First-principles data

DD-RSH-CAM run on orthorhombic LaPS in Pnma, orthorhombic, chlorine-on-sulfur substitution, 4c (0.01, 0.25, 0.31) finished: (+/0) CTL above the VBM = 0.74 eV, (+/0) CTL below the CBM = 0.02 eV